Simulation summary

crystal & space group & functional & result \\
\hline
Na3H2F & No. 139 & r2SCAN meta-GGA & formation enthalpy -1.17 eV/atom \\
TaCo2Al3 & P4/mmm & r2SCAN meta-GGA & calculated band-gap energy 0.00 eV \\